a bilayer of GaSe-type Ga2SSe (S-Ga-Ga-Se from the bottom) on GaS with its upper layer shifted 7/12 of the cell's long diagonal from AbbA AbbA stacking, sites lettered from the bottom, anions in capitals, strained to a common lattice, AbbA BccB is at 1/3 / r²SCAN+rVV10 (remark: not checked against measurements) / E_rel (reference: AbbA BccB stacking) 8.19 meV per unit cell / spacing of the atomic planes bounding the van der Waals gap 3.246 Å / potential step ΔV (upper minus lower vacuum) 219.9 mV